First-principles data

silanol-terminated SiO2 (α-cristobalite, (101) face) with 4.9 single ≡Si–OH sites per nm², surface O atom (bonded to Si, and to B of the adsorbate; 0.1 Å below the adsorbate-free surface's top heavy atom; one of 2 alike) beside the adsorbed product of the step O-H* + O-BCl2* → (O)2BCl* + HCl (earlier: BCl3 binds at O-H and loses Cl as HCl), coverage 0.61 per nm² by r2SCAN+rVV10 (remark: the product may have lower forms) → d(O–Si) 1.64 Å, distance from surface O to the bonded B atom of the adsorbate 1.36 Å